Simulation summary

- the reaction cyclo[C(CHC)CH(O)CHCHCHCH]* + O* → cyclo[C(CHC)CH(O)CHCCHCH]* + OH* on Ru(10-11): optB88-vdW//rev-vdW-DF2 (remark: not checked against measurements) reaction energy (each species adsorbed separately) 0.58 eV